Simulation summary

Calculations on monoclinic Ba4SiCl4 in C2/m, monoclinic with LDA (remark: doubtful: it includes the strain energy of another functional's geometry) yield a formation energy of -2.07 eV/atom. Calculations on monoclinic HfTaRu2O8 in C2/m, monoclinic with MACE-MPA-0 (machine-learned potential) yield a lowest zone-center optical phonon frequency (negative if imaginary) of 47.16 1/cm. With HSE06, we obtain for tetragonal Ga5Al2Sb7 in I-4m2, tetragonal (uniaxial strain ∥ [001]: +1.2%) an average volume per atom of 29.1 A^3/atom. Calculations on orthorhombic Ca2Pt2In in Immm, orthorhombic with PBEsol yield an average volume per atom of 22.0 A^3/atom. Calculations on orthorhombic ordered In1.5Ga0.5NAs in Pmm2, orthorhombic with PBEsol yield an average volume per atom of 19.8 A^3/atom. With LDA, we obtain for monoclinic ordered TiTaSe3.5Te0.5 in Pm, monoclinic ((001) plane strained biaxially by -3%, remaining dimensions unchanged) a density of electronic states g(E) within roughly 0.4 eV on either side of the Fermi level of 0.459 states/eV per atom. Calculations on orthorhombic Mo2As2P in Imm2, orthorhombic (ordering with Imm2 symmetry, 10% of pairs unlike) with MVS yield a density of electronic states g(E) within roughly 0.4 eV on either side of the Fermi level of 0.257 states/eV per atom. Calculations on a sheet of bismuth(III) oxyiodide with PBEsol yield a formation energy of -1.12 eV/atom.